DFT results

Task: estimate the GGA-PBEsol result for MgHgZn2Te4 (P3m1).
Answer: directionally averaged hole effective mass (harmonic mean) 0.160 m₀, shear modulus (VRH average) 16.45 GPa, VRH Young's modulus 43.80 GPa, single-crystal elastic constant C11 65.51 GPa and single-crystal elastic constant C12 33.18 GPa